We ran r²SCAN+rVV10 on initially bare α-Al2O3(0001), after replacing 5.1 O per nm² by S (1.37 nm² cell) (remark: a rebuilt layer, which a real surface needn't reach; from a provisional projection) and found that its bond-averaged S-Al ICOHP for added S atoms with Al coordination number 3 is -4.91 eV and its ICOBI bond index of the S–Al bonds, averaged over added S with Al coordination number 3 is 0.67.